First-principles data

According to RPBE on r2SCAN geometries, the recoil ejection of F from the surface of dimerized Si(100) (2×1) precovered with one H per dimer atom and loaded with an additional 1.7 HF per nm² (kick along the outward normal to the F atom, which has 1 F-Si bond to the surface and lies 0.13 Å below the highest atom, 1.18 nm² cell at 0 K) (remark: the same calculation in r2SCAN missed its lab check on differences between elements' cohesive energies) has an unrelaxed removal energy of neutral F (all atoms fixed) of 5.98 eV.